Formula & Space group & Case & Theory & Result \\
\hline
Pb3CdSeTe3 & Cm & (010) surface, 6.6 Å film & r²SCAN & theoretical electronic band gap 0.76 eV \\
Hf$_{2}$Zr$_{2}$SnS$_{10}$ & C2/m & 2D sheet, 1 ML & HSE06+D3(BJ) & ionisation energy 7.15 eV \\